Calculated properties

1. zinc blende GaN co-doped with 4.17% Ca and 2.08% Nb on the cation sites, 0 GPa, Ga45Ca2NbN48 quasirandom supercell, single configuration: PBEsol (remark: not checked against measurements) energy relative to the wurtzite phase 27.7 meV per formula unit